Computed values

With r²SCAN+U, we obtain for a (10-10) slab of VCaSrF6 (P-31c, No. 163) (outermost layer Ca (out of CaVF2), subsurface 2 F, VF2 (out of CaVF2) and 2 F, from the bulk band edges) an ionization energy of 2.6 eV. With HSE06, we obtain for a (010) slab of Zn3TeSe2 (Cc, No. 9) (outermost layer ZnTeSe, subsurface Zn, from the bulk band edges) an ionization energy of 6.0 eV.